First-principles data

We ran GGA-PBE on the (11-20) surface of WC-type TaC [P-6m2] (7.6 Å film) and found that its work function is 4.1 eV. When TaC (Fm-3m) is measured, the work function is 3.7 eV (approximate, in vacuum).
We ran optB88-vdW on the (100) surface of RuNiSi2 [P21] (4.6 Å film) and found that its work function is 4.5 eV.
When the (101) surface of RhPb2 [I4/mcm] (8.9 Å film) is calculated with r²SCAN, the work function is 4.0 eV.
When substitutional antimony on the sulfur site in a sheet of In2SeS (25% Sb doping) is calculated with GGA-PBEsol, the work function is 5.7 eV.
We ran r²SCAN on the (001) surface of Ni3Cd2Sn2 [C2/m] (9.8 Å film) and found that its work function is 4.3 eV.
We ran r²SCAN on the (001) surface plane of rock-salt NbC (film 11.1 angstroms in thickness) and found that its work function is 3.6 eV. In experiments on NbC (Fm-3m), the work function is 3.8 eV.
We ran DFT-LDA on a 2D slab of 1T-PtSe2 [P-3m1, No. 164] (N = 4 layers) and found that its work function is 5.1 eV.
When the (010) surface plane of Ru2PAs [Pmc2_1, No. 26] (film 12.9 angstroms in thickness) is calculated with GGA-PBEsol, the work function is 4.0 eV.
We ran GGA-PBE on a (0001) film of Fe3Sn (about 8 Å thick) and found that its work function is 4.5 eV.
We ran GGA-PBEsol on the (11-20) surface of Si2CGe [R3m] (8.4 Å film) and found that its work function is 4.4 eV.
When the (010) surface plane of TiMoSi2 [P2_1/m, No. 11] (film 8.0 angstroms in thickness) is calculated with GGA-PBE, the work function is 4.5 eV.
We ran GGA-PBE on a (010) film of NiSi (about 8 Å thick) and found that its work function is 5.0 eV.